Simulation summary

With DFT-HSE06, we obtain for a neutral Pd-on-Mo antisite defect in MoPt6Pd (space group P4/mmm) (32-site supercell, all Δμ = 0 relative to the elemental phases) (remark: doubtful: it includes the strain energy of another functional's geometry) a defect formation energy of 1.09 eV.
Calculations on a neutral vacancy on the Hf sublattice (next to 6 Te) in Hf2TaSe3Te3 (space group P3m1) (36-site supercell, all Δμ = 0 relative to the elemental phases) with rVV10 yield a defect formation energy of 3.59 eV.
Calculations on a neutral vacancy on the Cu sublattice (next to 4 Ag, 6 Cu and 2 Ti) in Ti3AgCu4 (space group Pmm2) (32-site supercell, all Δμ = 0 relative to the elemental phases) with DFT-HSE06 (remark: doubtful: it includes the strain energy of another functional's geometry) yield a defect formation energy of 1.03 eV.
With r2SCAN+SOC, we obtain for a neutral Nb-on-W antisite defect in Nb2WSi6 (space group C222) (36-site supercell, all Δμ = 0 relative to the elemental phases) (remark: doubtful: it includes the strain energy of another functional's geometry) a defect formation energy of -0.92 eV.
With DFT-r2SCAN, we obtain for a neutral vacancy on the Ru sublattice (next to 3 Al, 4 Nb and 1 Ti) in TiNb2Ru4Al (space group R-3m) (32-site supercell, all Δμ = 0 relative to the elemental phases) a defect formation energy of 1.74 eV.
Calculations on a neutral Nb vacancy (next to 4 Nb and 4 V) in Nb3V (space group Fm-3m) (32-atom cell, V-rich) with DFT-r2SCAN yield a defect formation energy of 2.77 eV.
Calculations on a neutral vacancy on the Sr sublattice in SrFe2P4 (space group I4/mmm) (28-site supercell, all Δμ = 0 relative to the elemental phases) with PET-OMat-S (machine-learned potential) yield a defect formation energy of 3.22 eV.
With PET-OMat-S (machine-learned potential), we obtain for a neutral vacancy on the In sublattice in ordered BaIn0.5Ga1.5 (space group Fmmm) (24-site supercell, all Δμ = 0 relative to the elemental phases) a defect formation energy of 1.27 eV.